We ran DFT-PBEsol on the band of the wag of GeH2 bonded to Ge and Si (one mode per cell) at the reacting site after the step Ge2H6(g) → Ge2H5* + H* (at neighbouring atoms of two dimers in one row (bare Si and bare Si)) on bare silicon (001) surface with a 2×1 reconstruction (computational cell 2.4 nm² in area) (remark: the product may have lower forms) and found that its wave number (harmonic) is 570 cm⁻¹.

We ran r²SCAN+rVV10 on the band of the torsion of OH bonded to Si (one mode per cell) at the reacting site before the step O-H* + O-Hf(C5H5)(NMe2)2* → (O)2Hf(C5H5)(NMe2)* + HNMe2 (earlier: HfCp(NMe2)3 binds at O-H and loses NMe2 as HNMe2) on amorphous SiO2 with 4.1 OH per nm² (1.5 nm² cell) (remark: such values missed their lab check in r2SCAN+rVV10; one small patch, and a learned potential made the glass) and found that its wave number (harmonic) is 896 cm⁻¹ and its harmonic frequency with H replaced by D is 648 cm⁻¹.